First-principles data

Ba3ZrHf2O9 (space group P4/mmm) | SevenNet-0 (machine-learned potential) | formation energy: -3.37 eV per atom
C15 ZrFe2 (space group Fd-3m) | DFT-PBEsol | lattice constant a: 6.921 Å | density: 8.131 g/cm³ | mean distance to the nearest neighbour: 2.588 Å [observed: a = 7.056 Å (MgCu2 type), density 7614 kg/m³ (C15 Laves, polycrystal, theoretical density from lattice constant, XRD)]